Simulation summary

zinc-blende gallium monophosphide (F-43m), neutral phosphorus self-interstitial (P<sub>i</sub>), 32-atom cell by GGA-PBEsol (remark: doubtful) => net spin moment of the cell 0.001 μB, largest spin moment on one atom 0.000 μB
TiSiO4 (F-43m), neutral Si-on-Ti antisite, 24-atom cell, from the pure elements by r²SCAN (remark: doubtful: it includes the strain energy of another functional's geometry) => formation energy 1.2 eV